{"formula": "the gas-phase protolysis WCl4I2 + HI → WCl3I3 + HCl", "xc": "ωB97X-D3(BJ)", "length of the newly formed W–I bond in the first product [Å]": 2.70, "Mayer bond order of the first product's new tungsten–iodine bond": 1.08, "W Hirshfeld charge (first product) [e]": 0.42, "H-Cl distance (new bond, second product) [Å]": 1.28, "MBO of the newly formed H–Cl bond in product 2": 0.99}